At the r²SCAN level, the (100) surface of ScRhAu2 in I4/mmm (3.9 Å film) shows a work function φ of 4.3 eV.
At the HISS level, a (100)-oriented film of Ni<sub>5</sub>Fe<sub>4</sub> (about 11 Å thick ({110} on the underlying cubic axes), with Mn for the outermost Fe) (remark: doubtful: the cells may be in different spin or electronic states, so their differences needn't come from the stated change) shows a work function φ of 3.9 eV.